Calculated properties

formula  system  functional  carbon-13 contact hyperfine coupling [MHz]  ¹³C anisotropic hyperfine parameter b (A∥ = a + 2b) [MHz]  spin density integrated over the atom's Voronoi cell [electrons]
4H-silicon carbide  Ti interstitial, 4H polytype, charge +2, spin 1, about C3v symmetry, nucleus: C with 4 Si at 1.87 to 2.05 Å and 1 Ti at 2.09 Å, 2.09 Å from the atom with the most spin, mean of 3 alike  DD-PBE0 on HSE06 geometries  -2.43  -1.46  0.096